Calculated properties

Task: estimate the r2SCAN+rVV10 result for polar orthorhombic (Pca21) Hf0.75Zr0.25O2 with Y on 12.5% of the cation sites and compensating vacancies on 3.12% of the O sites (stress-free, one quasi-random Hf21Zr7Y4O62 cell).
Answer: volume/cation 34.03 Å^3 and mean polar off-site displacement of the anion sublattice from fluorite 0.239 Å

Q: What does r2SCAN+rVV10 give for wurtzite GaN alloyed with Ca and Zr at 16.7% and 16.7% of the cation sites, respectively ((0001) thin film under +2% biaxial strain, one quasirandom Ga<sub>32</sub>Ca<sub>8</sub>Zr<sub>8</sub>N<sub>48</sub> supercell)?
A: The volume/cation is 26.27 Å^3, the axial ratio is 1.513, the average internal cell parameter u, in units of c is 0.3956 and the σ<sub>in</sub>-plane, mean (+ tensile, − compressive) is 4.8 GPa.

Q: What does r2SCAN+rVV10 give for Pr:HfO<sub>2</sub> in the antipolar Pbca phase, 12.5 cation% Pr, with compensating V_O on 3.12% of O sites (fully relaxed, single Hf<sub>28</sub>Pr<sub>4</sub>O<sub>62</sub> SQS)?
A: The volume/cation is 34.21 Å^3.

Task: estimate the r2SCAN+rVV10 result for Hf<sub>0.5</sub>Zr<sub>0.5</sub>O<sub>2</sub> (polar orthorhombic Pca2₁) doped with Er on 6.25% of the cation sublattice and charge-balanced by vacancies on 1.56% of O sites ((111) thin film, in-plane biaxial strain 0%, one Hf<sub>15</sub>Zr<sub>15</sub>Er<sub>2</sub>O<sub>63</sub> quasirandom supercell, homogeneous ferroelectric switching along the polar/spacer layer-exchange path) (remark: 4f levels left out).
Answer: volume per cation site at the transition state 33.75 Å^3 and calculated electronic band gap (at the transition state) 4.11 eV

Q: What does r2SCAN+rVV10 give for Ca/W-codoped HfO<sub>2</sub> in the antipolar Pbca phase, 6.25 cation% Ca and 6.25 cation% W (fully relaxed, single Hf<sub>28</sub>Ca<sub>2</sub>W<sub>2</sub>O<sub>64</sub> SQS)?
A: The volume/cation is 33.00 Å^3.

Q: What does r2SCAN+rVV10 give for GaN:Zn,Sn (16.7 and 16.7 cat%, respectively), layered hexagonal structure with the layers fixed flat (fully relaxed, single Ga<sub>32</sub>Zn<sub>8</sub>Sn<sub>8</sub>N<sub>48</sub> SQS)?
A: The volume/cation is 23.53 Å^3 and the axial ratio is 1.419.

Q: What does r2SCAN+rVV10 give for halite-type Zn<sub>0.67</sub>Mg<sub>0.33</sub>O with beryllium replacing 4.17% of the host cations (fully relaxed, single Zn<sub>30</sub>Mg<sub>16</sub>Be<sub>2</sub>O<sub>48</sub> SQS)?
A: The volume/cation is 18.92 Å^3.

Task: estimate the r2SCAN+rVV10 result for ZrO<sub>2</sub> (polar orthorhombic Pca2₁) doped with Eu on 6.25% of the cation sublattice and charge-balanced by vacancies on 1.56% of O sites (cell relaxed to zero stress, single Zr<sub>30</sub>Eu<sub>2</sub>O<sub>63</sub> SQS, all units switched together via the tetragonal structure) (remark: 4f levels left out).
Answer: volume per cation site at the transition state 34.46 Å^3 and calculated electronic band gap (at the transition state) 4.18 eV